compound & symmetry & system & theory & remark & result & experimental value \\
\hline
tetragonal AgCuHgGeS$_4$ & I-4 & - & GGA-PBEsol & - & V/N 20.9 Å^3/atom & - \\
rhombohedral ordered ZnSe$_{0.5}$Te$_{0.5}$ & R3m & +1% equibiaxial strain in (0001) & r²SCAN0 & - & theoretical lowest direct bandgap 2.476 eV & unstrained ZnSe0.5Te0.5 (alloy, F-43m): band gap 2.12 eV \\
bcc TeF$_6$ & - & - & HSE06+D3 & doubtful: two programs disagree under rev-vdW-DF2 & theoretical lowest direct bandgap 7.409 eV & - \\
cubic MgPd$_2$Cu & Fm-3m & - & HSE & doubtful: it includes the strain energy of another functional's geometry & ΔH$_f$ -0.63 eV per atom & - \\
famatinite-type Cu$_3$AsSe$_4$ & - & - & TM & - & V/N 21.0 Å^3/atom & - \\
HfNi5Al4 & P4/mmm & - & HSE & - & theoretical band gap 0.00 eV & - \\
tetragonal InY$_2$Ag & P4/mmm & - & GGA-PBEsol & - & theoretical band gap 0.00 eV & - \\
CrBa2TeO6 & Fm-3m & - & GGA-PBEsol & doubtful & G$_{Hill}$ 81.58 GPa; Hill Young's modulus E$_H$ 206.7 GPa; ν (Hill average) 0.267; polycrystalline longitudinal sound velocity 6.158 km s⁻¹; transverse acoustic velocity v$_T$ in polycrystalline form 3.473 km s⁻¹; Debye temperature Θ$_D$ from the average sound velocity 482.9 K & - \\
tetragonal Ru$_3$LiSi$_2$ & P4/mmm & - & r²SCAN & - & density 8.206 g/cm^3; mean distance to the closest neighbouring atom 2.475 Å; lattice parameter along the a axis 2.912 Å; cell parameter along the c axis 8.741 Å; avg. NN distance at the Li site (14 neighbors) 2.716 Å & - \\
rhombohedral In$_6$AlP$_5$As$_2$ & R3m & - & HSE12 & - & theoretical band gap 1.43 eV & - \\
Ti4Ni4In2BiSb & I-4 & -1.5% biaxial strain in the (001) plane & HSE & - & lowest optical phonon frequency at Γ (imaginary shown as negative) 94.09 cm⁻¹ & - \\
TiGe2 & I4/mmm & - & HSE & without LO-TO splitting & ω$_{max}$(Γ) 198 cm⁻¹ & - \\